DFT results

crystal  method  φBn [eV]
YTaO4(010) covered by Cr(110)  r²SCAN+rVV10 with HSE06 band edges  1.15